First-principles data

Q: What does SevenNet-l3i5 (machine-learned potential) give for LuSiNO₂ (Imma, no. 74)?
A: The volume per atom is 9.4 Å3/atom.

Q: What does PET-OMat-S (machine-learned potential) give for intermetallic NpNi₂ (R3̄m, no. 166) (remark: doubtful: it relaxed to a cell whose proportions differ from the given one's by over 8%)?
A: The B0 is 140 GPa.

Q: What does PBEsol give for copper nickel oxide (CuNiO₂) (C2/m, no. 12) (spins 120° spiral)?
A: The density of states N(E) averaged over approximately EF ± 0.4 eV is 0.527 states/eV per atom, the largest on-site spin moment is 1.034 μ_B and the ΔE with respect to the FM-start solution is 44.28 meV per Ni atom.

Task: estimate the PBEsol result for MgC2 (P42/mnm) (+0.8% biaxial strain in the (001) plane).
Answer: calculated band gap 2.34 eV